Computed values

tetragonal bismuth(III) oxybromide (space group P4/nmm) (-0.75% uniaxial strain along [100]) was studied in r2SCAN+D3(BJ), where its conduction-band effective mass equals 0.37 mₑ. In<sub>4</sub>GaAlN<sub>6</sub> (space group P3m1) (+2% uniaxial strain along [11-20], other dimensions held) was studied in DFT-LDA (remark: doubtful: the gap is so narrow that the bands may be inverted), where its conduction-band effective mass equals 0.06 mₑ. Within DFT (PBEsol), Mg<sub>2</sub>Cd<sub>4</sub>Se<sub>3</sub>Te<sub>3</sub> (space group P3m1) is found to have a conduction-band effective mass of 0.09 mₑ. A sheet of Bi2BrICl4 (+1% biaxial strain in its plane) was studied in GLLB-SC, where its conduction-band effective mass equals 0.81 mₑ. ordered Mg<sub>0.75</sub>Zn<sub>0.25</sub>S<sub>0.75</sub>Se<sub>0.25</sub> (space group Pmm2) (-2% biaxial strain in the (001) plane) was studied in DFT (PBE), where its conduction-band effective mass equals 0.23 mₑ. BaPbSr<sub>2</sub>Hf<sub>4</sub>O<sub>12</sub> (space group I4/mmm) (+1% biaxial strain in the (001) plane, other dimensions held) was studied in DFT (PBE), where its conduction-band effective mass equals 0.83 mₑ. ordered AlTe<sub>0.25</sub>Se<sub>0.25</sub>S<sub>0.5</sub> (space group P3m1) (+3% uniaxial strain along [11-20], other dimensions held) was studied in DFT-LDA, where its conduction-band effective mass equals 0.58 mₑ. Ba<sub>3</sub>Ti<sub>2</sub>ZrO<sub>9</sub> (space group Cmmm) was studied in r2SCAN meta-GGA, where its conduction-band effective mass equals 0.69 mₑ. ordered Al<sub>0.75</sub>In<sub>0.25</sub>N (space group Pm-3m) (at 3 GPa) was studied in r2SCAN meta-GGA, where its conduction-band effective mass equals 0.36 mₑ. Within PBEsol+D3, ordered InSe<sub>0.75</sub>S<sub>0.25</sub> (space group P-6m2) is found to have a conduction-band effective mass of 0.08 mₑ. Within rev-vdW-DF2, HfSnS<sub>4</sub> (space group P3m1) (+2.25% shear strain between [1-100] and [11-20]) is found to have a conduction-band effective mass of 0.56 mₑ. LiBaBi (space group P-62m) was studied in PBE+D3(BJ), where its conduction-band effective mass equals 0.22 mₑ. Within DFT (PBEsol), Cd2SeTe (space group Cm) (+2% biaxial strain in the (001) plane, other dimensions held) (remark: doubtful: the gap is so narrow that the bands may be inverted) is found to have a conduction-band effective mass of 0.04 mₑ. Within r2SCAN meta-GGA, Na<sub>3</sub>AlP<sub>2</sub> (space group C2/c) (-4.5% biaxial strain in the (001) plane) is found to have a conduction-band effective mass of 0.51 mₑ. Within DFT (PBE), InGa<sub>5</sub>N<sub>6</sub> (space group R3) (+1.6% biaxial strain in the (11-20) plane) is found to have a conduction-band effective mass of 0.11 mₑ. Within r2SCAN+D3(BJ), ordered WSe<sub>1.25</sub>Te<sub>0.75</sub> (space group Pm) (remark: doubtful) is found to have a conduction-band effective mass of 0.50 mₑ.